According to r²SCAN, the magnesium yttrium tin nitride Mg2YSnN (space group P4/mmm, no. 123) has a formation energy of -0.90 eV/atom.
According to LDA, HfS2 (space group Pa-3) has an energy relative to the octahedral (1T) structure of 256.8 meV/atom.
At the PET-OMat-S (machine-learned potential) level, intermetallic ScAlSn (space group Cmcm, no. 63) shows a lowest optical phonon at the zone centre (negative if imaginary) of 54.94 cm⁻¹.
At the r2SCAN+D3(BJ)+SOC level, CuAlSiSe4 (space group I-4) shows a hole mass (harmonic mean over directions) of 0.519 m_e.